Calculated properties

Q: What does transition-state theory on PBEsol with r²SCAN+rVV10's prefactor give for a single Ta adatom at a B step (with a triangular microfacet) of Cu(111) (remark: the same calculation in r2SCAN+rVV10 missed its lab check on barriers; the adatom is metastable, as it's lower once it enters or rearranges the surface; functionals disagree on its spin)?
A: The hop frequency per pathway for crossing the descending step at 25 °C is 5.1e-08 s⁻¹, the hop frequency per pathway for crossing the descending step at 100 °C is 0.00041 s⁻¹, the hop frequency per pathway for crossing the descending step at 250 °C is 12 s⁻¹ and the hop frequency per pathway for crossing the descending step at 400 °C is 3600 s⁻¹.